formula	space group	system	functional	remark	result
CoCrP$_{2}$	#26	-	GGA-PBEsol	-	V/N 11 A^3/atom
ordered Zn$_{0.375}$Cd$_{0.625}$Te	#1	-	GGA-PBEsol	-	mean Cd–neighbor distance (4 nearest neighbors) 2.812 Å
Ge$_{2}$SbTe$_{4}$	#12	-	HSE	-	electronic density of states near the Fermi level (within about 0.2 eV) 0.362 states/eV per atom
V3CoNi2Si3	P3m1	(11-20) surface, 3.7 Å film	r²SCAN	doubtful	surface energy 1.8 J m-2
UPb$_{2}$	#65	-	r²SCAN	-	electronic density of states near the Fermi level (within about 0.2 eV) 0.653 states/eV per atom; spin polarization near the Fermi level 29.17 %; maximum atom-resolved spin moment 2.704 μB
Li$_{2}$AcBS$_{4}$ (100)	#121	9.5 Å film	HSE	-	calculated lowest direct band-gap energy E$_{dir}$ 2.891 eV
double perovskite La2NiRuO6	-	-	r²SCAN	-	min. internuclear distance 1.962 Å
Co$_{20}$Al$_{3}$B$_{6}$	#225	Br substitutional on B, 1 in 6	r²SCAN	doubtful	total magnetization of the cell 24.12 μB